Simulation summary

formula  symmetry  method  remark  result
Ga3AlP2Sb2  Pmm2  GAM  -  G_VRH 38.92 GPa; Hill Young's modulus EH 94.53 GPa; ν_VRH 0.214; empirical-model Hv 5.876 GPa
monoclinic CaOCl  C2/m, monoclinic  rVV10  -  G_VRH 14.89 GPa; Hill Young's modulus EH 38.66 GPa; ν_VRH 0.298
trigonal TiVN  P3m1, trigonal  PET-OMat-S (machine-learned potential)  -  G_VRH 86.85 GPa; Hill Young's modulus EH 226.6 GPa; elastic stiffness constant C11 369.6 GPa; elastic stiffness constant C12 111.4 GPa; elastic stiffness constant C13 101.6 GPa; elastic stiffness constant C33 369.4 GPa
monoclinic ordered Mg0.25Cd0.25Zn0.5Te0.25Se0.75  Pm, monoclinic  PET-OMat-S+D3(BJ) (machine-learned potential)  -  G_VRH 18.13 GPa; Hill Young's modulus EH 48.51 GPa; max. Γ phonon freq. (computed cell) 321.7 cm⁻¹; ΔH_mix relative to MgCdZn2Te4 (R3m) and MgCdZn2Se4 (R3m) 33.17 meV atom⁻¹; ν_VRH 0.338; polycrystalline longitudinal sound velocity 3.860 km s⁻¹
TaMoRuCo2Rh3  Pm  MACE-MPA-0 (machine-learned potential)  -  G_VRH 125.3 GPa; Hill Young's modulus EH 326.2 GPa; max. Γ phonon freq. (computed cell) 238.5 cm⁻¹; ΔH_mix relative to TaMoRuCo5 (Amm2) and TaMoRuRh5 (Amm2) 17.75 meV atom⁻¹; ν_VRH 0.302; polycrystalline longitudinal sound velocity 6.035 km s⁻¹
orthorhombic Cu2NiO3  Pmmn, orthorhombic  MACE-MPA-0 (machine-learned potential)  not the ground state  G_VRH 54.85 GPa; Hill Young's modulus EH 141.1 GPa; ν_VRH 0.286; polycrystalline longitudinal sound velocity 5.363 km s⁻¹; polycrystalline transverse sound velocity 2.936 km s⁻¹; Debye characteristic temperature from elastic data 449.9 K
orthorhombic Mg2GaPN4  Pmn21, orthorhombic  PET-OMAD-S+D3(BJ) (machine-learned potential)  -  G_VRH 81.62 GPa; Hill Young's modulus EH 210.6 GPa; ν_VRH 0.290; polycrystalline longitudinal sound velocity 8.370 km s⁻¹; polycrystalline transverse sound velocity 4.549 km s⁻¹; Debye characteristic temperature from elastic data 683.5 K
cubic MgPtAgGa  F-43m, cubic  PET-OMAD-S (machine-learned potential)  -  G_VRH 26.67 GPa; Hill Young's modulus EH 74.31 GPa; elastic stiffness constant C11 125.6 GPa; elastic stiffness constant C12 111.2 GPa; elastic stiffness constant C44 58.61 GPa; ν_VRH 0.393
BaLa2O2  I4/mmm  MACE-MPA-0 (machine-learned potential)  -  G_VRH 16.76 GPa; Hill Young's modulus EH 43.10 GPa; elastic stiffness constant C11 77.84 GPa; elastic stiffness constant C12 18.25 GPa; elastic stiffness constant C13 19.07 GPa; elastic stiffness constant C33 43.54 GPa
orthorhombic V4MoSn  Amm2, orthorhombic  MACE-MPA-0 (machine-learned potential)  -  G_VRH 62.86 GPa; Hill Young's modulus EH 167.0 GPa; max. Γ phonon freq. (computed cell) 280.9 cm⁻¹; ΔH_mix relative to Mo5Sn (Cmmm) and V5Sn (Cmmm) -63.57 meV atom⁻¹; ν_VRH 0.329; polycrystalline longitudinal sound velocity 5.646 km s⁻¹
hexagonal LaScNi4  P6/mmm, hexagonal  PET-OMat-S (machine-learned potential)  -  G_VRH 23.23 GPa; Hill Young's modulus EH 64.53 GPa; elastic stiffness constant C11 151.4 GPa; elastic stiffness constant C12 103.4 GPa; elastic stiffness constant C13 76.72 GPa; elastic stiffness constant C33 98.39 GPa
tetragonal Hf5NbRu4  P4/mmm, tetragonal  PET-OMAD-S (machine-learned potential)  -  G_VRH 81.25 GPa; Hill Young's modulus EH 210.5 GPa; elastic stiffness constant C11 318.8 GPa; elastic stiffness constant C12 111.6 GPa; elastic stiffness constant C13 99.96 GPa; elastic stiffness constant C33 285.0 GPa